IrCu3 in Cmmm / PBEsol / cell volume per atom 12.4 Å³/atom